Simulation summary

Crystal & Case & Theory & Remark & Outward z-displacement of OH at time 5.74 fs [angstrom] & Outward z-displacement of OH at time 11.95 fs [angstrom] & Outward z-displacement of OH at time 17.64 fs [angstrom] & Outward z-displacement of OH at time 25 fs [angstrom] & Outward z-displacement of OH at time 32.88 fs [angstrom] & Outward z-displacement of OH at time 41.33 fs [angstrom] \\
\hline
hydroxylated monoclinic HfO2(-111), with 2.3 terminal OH, 2.3 bridging OH and 2.3 H2O per nm² & recoil ejection of OH from the surface, single trajectory, recoil energy 8.088 eV, whole OH group kicked along the outward surface normal, 1 O–Hf bond to the surface, group's O atom 0.56 Å below the topmost atom, 1.31 nm² cell, 0 K & r2SCAN molecular dynamics & the fragment may still share charge with the slab where its flight was stopped & 0.54 & 1.07 & 1.51 & 2.04 & 2.56 & 3.07 \\